Computed values

Within r2SCAN+D4, a sheet of InGaS2 (remark: doubtful) is found to have an E$_{vac}$ − E$_{CBM}$ of 4.36 eV.

Within RPBE+D3, GaInCu$_2$O$_4$ [P$\bar{6}$m2] (SL with (m, n) = (2, 2)) (remark: doubtful: it includes the strain energy of another functional's geometry) is found to have a formation enthalpy of -1.14 eV atom⁻¹.

Within PBE+SOC, iridium is found to have a mean density of states in a window of roughly ±0.4 eV centred on E$_F$ of 1.011 states/eV per atom.

Within GGA-PBEsol, a sheet of SnO2 is found to have an E$_{vac}$ − E$_{CBM}$ of 5.80 eV.

GeSnSSe [P4/mmm] was studied in LDA, where its theoretical density equals 5.654 g/cm³, its average nearest-neighbor distance ⟨d$_{NN}$⟩ equals 2.787 Å, its a-axis lattice constant equals 3.991 Å, its lattice constant c equals 5.575 Å and its average distance d$_{avg}$ from Ge to the 6 nearest atoms equals 2.811 Å.

Within PBE+D3(BJ), a sheet of TaS2 (two layers, turned 180°, S over Ta) is found to have an electron work function of 5.93 eV.

PdNiPt$_2$Ge$_4$ [Pm] (SL with (m, n) = (1, 1)) was studied in GGA-PBEsol (remark: doubtful: it includes the strain energy of another functional's geometry), where its formation enthalpy equals -0.46 eV atom⁻¹.

In the lab, Ag2O (Pn-3m) shows a formation enthalpy of -31.05 kJ/mol (298.15 K). argentous oxide [Fm$\bar{3}$m] was studied in GGA-PBE (remark: doubtful: it includes the strain energy of another functional's geometry), where its formation enthalpy equals 0.23 eV atom⁻¹.

Within WC, ScAlIn2N4 [P2/m] (1 + 1 superlattice) is found to have an effective mass of electrons of 0.14 m₀.

Within r2SCAN+rVV10, a freestanding sheet of BiSbSeTe$_2$ (remark: doubtful: it includes the strain energy of another functional's geometry) is found to have a formation enthalpy of -0.21 eV atom⁻¹.

Within PBE+D3(BJ), Janus SnSSe is found to have a mean atomic volume of 24.0 A^3/atom.

HfSTe [C2/m] was studied in r2SCAN+D3(BJ), where its average distance d$_{avg}$ from Te to the 3 nearest atoms equals 2.868 Å.

Within PBE+D3(BJ), a sheet of Cd2AsBr is found to have an a-axis lattice constant of 4.459 Å, an average nearest-neighbor distance ⟨d$_{NN}$⟩ of 2.646 Å and a thickness excluding van der Waals radii of 3.854 Å.

SnCuAu [I4/mmm] was studied in r²SCAN, where its theoretical density equals 11.58 g/cm³, its average nearest-neighbor distance ⟨d$_{NN}$⟩ equals 2.687 Å, its a-axis lattice constant equals 4.120 Å, its lattice constant c equals 12.81 Å and its average distance d$_{avg}$ from Au to the 9 nearest atoms equals 2.788 Å.

Mn6AgZnC2 [P4/mmm] was studied in GGA-PBEsol, where its mean density of states in a window of roughly ±0.4 eV centred on E$_F$ equals 0.746 states/eV per atom, its electron spin polarization in an energy window around E$_F$ equals -21.48 % and its maximum spin magnetic moment on a single atom equals 2.766 Bohr magnetons.

Al$_3$InAs$_2$P$_2$ [Amm2] (SL with (m, n) = (1, 1)) was studied in GW (G0W0@PBE), where its calculated band gap equals 1.81 eV.